DFT results

| compound | symmetry | system | method | result |
|---|---|---|---|---|
| Pb0.745Ba0.255S | #225 | random alloy | r2SCAN+rVV10 | mean nearest neighbour distances (Pb–S) 3.01 Å; mean nearest neighbour distances (Ba–S) 3.11 Å |
| (010)-oriented LiSr2Si3 surface | #70 | outermost layer Li (out of LiSi2), subsurface Si, 2 Si (out of LiSi2), 4 Sr, LiSi2, Si, Si, LiSi2 and 4 Sr | r²SCAN | work function 3.51 eV |